Simulation summary

Within r2SCAN meta-GGA, CsLuSn2O6 in Cmcm, orthorhombic is found to have a density of 5.40 g/cm³, an energy above competing phases of 56 meV/atom and a cohesive energy of 5.15 eV/atom.

Within r2SCAN meta-GGA, Ba5Cu42P10 in P4/mmm, tetragonal is found to have a density of 7.16 g/cm³, an energy above competing phases of 35 meV/atom, a cohesive energy of 3.91 eV/atom and a states at Fermi level of 0.39 per eV per atom.